{"formula": "CSe2", "sg": "Pa-3, cubic", "case": "under 1.5 GPa pressure", "xc": "vdW-DF2", "hole mass (harmonic mean over directions) [m_e]": 1.055}